Computed values

| crystal | symmetry | case | functional | remark | result |
|---|---|---|---|---|---|
| MgCuSn | F-43m | (110) surface, 8.8 Å film | DFT-PBE | doubtful | density of electronic states g(E) within roughly 0.2 eV on either side of the Fermi level 0.575 states/eV per atom |
| LiYGa4 | P-6m2 | neutral Y-on-Ga antisite (7-fold site), 36-atom cell | DFT-PBE | - | average nearest-neighbor outward relaxation at the defect site 0.283 Å; maximum change in position of a host atom 1.258 Å |
| Ta₂WMoS₈ | Pmm2, No. 25 | neutral Ta vacancy (site 2 of 2), supercell size: 24 atoms | DFT-PBE | - | density of electronic states g(E) within roughly 0.4 eV on either side of the Fermi level 0.530 states/eV per atom |
| Li₂F | P3̄m1, No. 164 | - | RPBE | doubtful: it includes the strain energy of another functional's geometry | enthalpy of formation -1.80 eV atom⁻¹ |